DFT results

1. Pt₃Si (No. 12), (100)-plane biaxial strain: -1%: r²SCAN+D3(BJ)-ATM computed band gap 0.0 eV
2. orthorhombic magnesium silicon nitride, +1.6% uniaxial deformation along [001], cell otherwise fixed: DD-RSH-CAM computed band gap 6.3 eV; vs lab value: unstrained MgSiN2 (Pna21): band gap 5.6 eV (X-ray emission and absorption)
3. ZnSnBi₂ (No. 123): HSE06 computed band gap 0.0 eV
4. Al₆NP₄As (No. 156), pressurized to 2 GPa: PBEsol+D3(BJ) computed band gap 0.3 eV
5. 3R-tantalum carbosulfide, (0001)-plane biaxial strain: +1%: HISS computed band gap 0.0 eV
6. In₂ZrCl₆ (No. 162), pressurized to 3 GPa: SCAN0 computed band gap 3.1 eV
7. Hg₂GeSiAs₄ (No. 121), same cell size and shape as Hg₂SnSiAs₄: PBEsol computed band gap 0.0 eV
8. AgCu₂SbTe₄ (No. 121): r2SCAN computed band gap 0.0 eV